Within revTPSS, Co$_3$V$_4$Sn$_4$ (P3m1) (on the lattice of Co3Ni4Sn4) (remark: doubtful) is found to have a calculated band gap of 0.00 eV.
CdZnSiO$_4$ (Pmc2$_1$) (at 4 GPa) was studied in HSE06@PBE, where its calculated band gap equals 3.18 eV.
A 2D sheet of MoSSe (-1% biaxial strain in its plane) was studied in PBE0@PBE, where its calculated band gap equals 2.81 eV.
Within DFT (PBEsol), antiperovskite La$_3$InC is found to have a calculated band gap of 0.00 eV.
Al2SeS (P-3m1) was studied in HSE06@PBE, where its calculated band gap equals 1.96 eV.
Ni$_6$CuAl (P4/mmm) (+3.6% shear strain between [001] and [110]) was studied in DFT (PBEsol), where its calculated band gap equals 0.00 eV.
Within PBE0@PBE, 4H-ZnSe is found to have a calculated band gap of 3.12 eV. As measured, ZnSe (F-43m) has a band gap of 2.7 eV (bulk).
A 2D sheet of BSb was studied in r2SCAN+D3(BJ), where its calculated band gap equals 0.45 eV.